{"compound": "Sr2Pt4Zn3In", "space_group": "P-4m2", "system": "neutral Sr vacancy, 30-atom cell", "method": "r²SCAN", "average outward movement of the atoms coordinating the defect site [Å]": -0.024, "maximum atomic displacement in the host lattice [Å]": 0.103}
{"compound": "cubic VCo₇", "space_group": "Fm-3m, #225", "system": "neutral vanadium antisite on the cobalt site (next to 12 Co), 32-atom cell, Co-rich", "method": "r2SCAN+rVV10", "remark": "doubtful", "E_form [eV]": -0.39}
{"compound": "trigonal Ta₄Cr₂C₃", "space_group": "P3m1, #156", "system": "neutral chromium monovacancy (V_Cr) (site 1 of 2), 36-atom cell, from the pure elements", "method": "GAM", "remark": "doubtful: it includes the strain energy of another functional's geometry", "E_form [eV]": 3.83}
{"compound": "trigonal NiAgCu₂In₂", "space_group": "P3m1, #156", "system": "(11-20) slab, 8.8 Å film", "method": "HISS", "remark": "doubtful: it includes the strain energy of another functional's geometry", "surface energy γ [J/m^2]": 1.06}
{"compound": "cubic NbRh₃", "space_group": "Pm-3m, #221", "system": "silicon atom occupying a rhodium lattice site (Si_Rh), 8.33% Si", "method": "mBEEF", "D(E) averaged from about 0.4 eV below to about 0.4 eV above EF [states/eV per atom]": 0.422}
{"compound": "triclinic Zn₃Cd₂S₄Se", "space_group": "P1, #1", "method": "r²SCAN", "V/N [Å³ per atom]": 22.3}
{"compound": "monoclinic Hf₃TiS₂Se₆", "space_group": "C2, #5", "system": "sheet, 2 layers", "method": "TASK", "electron affinity χ [eV]": 5.12}
{"compound": "tetragonal Zr₄NbAu₃", "space_group": "P4/mmm, #123", "system": "tungsten atom occupying a niobium lattice site (W_Nb), 1 in 4", "method": "r²SCAN", "cell parameter a [Å]": 3.363, "c [Å]": 14.06, "average nearest-neighbor distance at the 8-coordinate dopant site [Å]": 2.874, "change in average atomic volume [%]": -0.429}
{"compound": "KGdTe2", "space_group": "R-3m", "system": "neutral K vacancy, 28-atom cell", "method": "HSE06", "remark": "doubtful: the k-points may have missed a band edge, or a crossing of bands", "calculated maximum gap around the Fermi energy [eV]": 2.121}
{"compound": "SnSeO5", "space_group": "C2/c", "method": "PBEsol+D3(BJ)", "calculated VBM–CBM gap [eV]": 1.97}
{"compound": "PdCl2", "system": "sheet", "method": "TASK", "IP [eV]": 6.71}
{"compound": "tetragonal Ag₈In", "space_group": "I4/mmm, #139", "system": "(001) slab, 8.3 Å film", "method": "HSEsol", "calculated VBM–CBM gap [eV]": 0.00}
{"compound": "B2 VRu", "system": "(110) slab, 10.5 Å film", "method": "PBEsol", "D(E) averaged from about 0.2 eV below to about 0.2 eV above EF [states/eV per atom]": 1.206}
{"compound": "monoclinic IrBi₂", "space_group": "C2/m, #12", "system": "(001) slab, 11.7 Å film", "method": "r²SCAN", "workfunction [eV]": 3.92}
{"compound": "triclinic Zn₂Lu₂AlGaSe₂Te₆", "space_group": "P1, #1", "method": "HSE06", "calculated VBM–CBM gap [eV]": 1.65}
{"compound": "hexagonal AuCu₆Sn₅", "space_group": "P-6m2, #187", "system": "palladium atom occupying a copper lattice site (Pd_Cu) (site 1 of 3), 1 in 18", "method": "optB88-vdW", "D(E) averaged from about 0.4 eV below to about 0.4 eV above EF [states/eV per atom]": 0.352}
{"compound": "orthorhombic ZnSiPAs", "space_group": "I2₁2₁2₁, #24", "system": "sulfur atom occupying an arsenic lattice site (S_As), 1 in 8", "method": "LDA", "calculated maximum gap around the Fermi energy [eV]": 0.970, "calculated E_LUMO − E_HOMO [eV]": 0.000}
{"compound": "monoclinic Sc₃PTe", "space_group": "P2₁/m, #11", "system": "(010) slab, 3.9 Å film", "method": "TM", "remark": "doubtful: it includes the strain energy of another functional's geometry", "surface energy γ [J/m^2]": 1.27}
{"compound": "1T-platinum disulphide", "method": "rVV10", "cell parameter a [Å]": 3.625, "c [Å]": 5.035, "density [g/cc]": 7.511, "avg. NN distance rNN [Å]": 2.433, "average nearest-neighbor distance around Pt (CN = 6) [Å]": 2.433, "experiment": "a = 3.544, c = 5.029 Å (CdI2 type), density 7.85 g/cm³ (hexagonal, 298 K)"}
{"compound": "rhombohedral MgCu₂Se₂", "space_group": "R-3m, #166", "method": "PBEsol", "remark": "without LO-TO splitting", "highest phonon wavenumber at q = 0 (without LO–TO splitting) [cm-1]": 309}
{"compound": "In6PAs2Sb3", "space_group": "P1", "system": "Sn substituting for In (site 5 of 6), 1 in 12", "method": "HSE06", "calculated E_LUMO − E_HOMO [eV]": 0.000}
{"compound": "carbon nitride imide (HC₂N₃)", "system": "neutral native nitrogen interstitial (Nᵢ), 48-atom cell", "method": "HSE06", "remark": "doubtful", "largest on-site spin moment [μ_B]": 0.277}
{"compound": "trigonal Mg₃Cd₃S₂Se₄", "space_group": "P3m1, #156", "system": "mercury atom occupying a cadmium lattice site (Hg_Cd) (next to 3 S and 1 Se), 1 in 12", "method": "PBEsol", "substitution energy [eV]": 0.88}
{"compound": "monoclinic Mo₉NiSi₆", "space_group": "C2, #5", "system": "neutral molybdenum monovacancy (V_Mo) (6-fold site), 32-atom cell, from the pure elements", "method": "r²SCAN", "E_form [eV]": 0.59}
{"compound": "NaS", "space_group": "I4/mmm", "method": "PBEsol", "density [g/cc]": 1.608, "avg. NN distance rNN [Å]": 2.456, "average nearest-neighbor distance around Na (CN = 4) [Å]": 2.799, "experiment": "NaS (α, Na2O2 type, P-62m): density 2.01 g/cm³"}
{"compound": "tetragonal Ti₅ZnSb₂", "space_group": "I4/mcm, #140", "method": "PBEsol", "elastic stiffness coefficient c33 [GPa]": 215.1, "elastic stiffness coefficient c44 [GPa]": 53.77, "Poisson's ratio (Voigt–Reuss–Hill average)": 0.271, "longitudinal sound speed in the polycrystalline material [km s⁻¹]": 5.776, "polycrystalline shear wave velocity [km s⁻¹]": 3.236, "θD^el [K]": 416.2}
{"compound": "LaZnSn", "space_group": "P63/mmc", "method": "r2SCAN+SOC", "D(E) averaged from about 0.4 eV below to about 0.4 eV above EF [states/eV per atom]": 0.223}
{"compound": "CsCu4Se3", "space_group": "P4/mmm", "system": "neutral Cs vacancy, 32-atom cell, from the pure elements", "method": "LDA", "remark": "doubtful: it includes the strain energy of another functional's geometry", "E_form [eV]": 2.44}
{"compound": "GaPSe4", "space_group": "P-42c", "system": "Cl substituting for Se, 1 in 32", "method": "rVV10", "total spin magnetic moment of the cell [μ_B]": 1, "largest on-site spin moment [μ_B]": 0.208}
{"compound": "monoclinic W₂S₃Se", "space_group": "Pc, #7", "system": "sheet, 2 layers", "method": "HSE03", "remark": "doubtful", "electron affinity χ [eV]": 3.41}
{"compound": "orthorhombic Mg₂AgAuO₄", "space_group": "Cmmm, #65", "method": "LDA (VWN)", "D(E) averaged from about 0.4 eV below to about 0.4 eV above EF [states/eV per atom]": 0.301}
{"compound": "wurtzite ZnSe", "space_group": "P63mc", "system": "B substituting for Zn, 1 in 18", "method": "SevenNet-0 (machine-learned potential)", "substitution energy [eV]": 2.39}